crystal  space group  case  functional  remark  highest optical phonon frequency at Γ [cm^-1]
SiSn  #186  +1% biaxial strain in the (0001) plane  GFN1-xTB (tight binding)  without LO-TO splitting  356